First-principles data

[DFT-r2SCAN] orthorhombic WTa in Cmme: density of states within about 0.2 eV of the Fermi level = 0.688 states/eV per atom, mean Fermi velocity = 5.995 10⁵ m/s